Calculated properties

| crystal | symmetry | system | expt. | functional | remark | result |
|---|---|---|---|---|---|---|
| PtPd6Ag2 | C2/m, monoclinic | (100) face, film thickness 12.4 Å | - | DFT (PBEsol) | - | surface energy γ 1.71 J/m² |
| ordered Ga0.75Al0.25P | P-1, triclinic | point defect V_Ga^0 (site 3 of 3), supercell of 32 atoms | - | r2SCAN meta-GGA | doubtful: the moment doesn't fit the electron count, so bands are partly filled on this k-mesh | theoretical HOMO-LUMO energy gap ΔEHL 0.000 eV |
| ordered In0.5Al0.5Bi | I-42d, tetragonal | - | - | PET-OMAD-S (machine-learned potential) | - | isotropic shear modulus μ (Hill approximation) 17.40 GPa; Hill-averaged Young's modulus 45.44 GPa; C11 54.13 GPa; C12 31.72 GPa; C13 31.36 GPa; C33 53.43 GPa |
| Y4Zn3Sn | R-3m, rhombohedral | (10-10) face, film thickness 4.4 Å | - | r2SCAN meta-GGA | - | workfunction 3.25 eV |
| Pd3In | Pm-3m, cubic | point defect Cr_In, site fraction 1/8 | - | HSE06 hybrid DFT | doubtful | M_tot per cell 3.073 Bohr magnetons |
| ordered GaAs0.8Sb0.2 | I-4m2, tetragonal | (100) face, film thickness 4.1 Å | - | DFT (PBEsol) | - | surface energy γ 0.54 J/m² |
| β-FeB | Pnma, orthorhombic | - | saturation moment per atom 0.56 μB (extrapolated to 0 K) | r2SCAN meta-GGA | - | net magnetization 0.92 Bohr magnetons per atom |
| CsNaPH | P3m1 | - | - | MACE-MPA-0 (machine-learned potential) | - | C44 8.10 GPa; Poisson's ratio (Voigt–Reuss–Hill average) 0.235 |
| WRhPt3Ni | Cmcm, orthorhombic | (010) face, film thickness 14.0 Å | - | AM05 | - | electronic DOS in a window of about ±0.2 eV centered on the Fermi energy 1.117 states/eV per atom |
| Co3Cu4 | Imm2, orthorhombic | - | - | DFT (PBEsol) | without LO-TO splitting | top zone-centre optical mode 281 cm-1 |
| Mn4FeAl5 | P4/mmm, tetragonal | - | - | DFT (PBEsol) | - | electronic DOS in a window of about ±0.2 eV centered on the Fermi energy 0.723 states/eV per atom; spin polarization around the Fermi energy -21.29 %; isotropic shear modulus μ (Hill approximation) 71.05 GPa; Hill-averaged Young's modulus 181.1 GPa; C11 279.0 GPa; C12 76.95 GPa |
| Ga7P6As | R3, rhombohedral | point defect V_P^0 (site 2 of 2), 28-atom supercell, elemental reference states | - | DFT (PBEsol) | - | energy of formation 3.51 eV |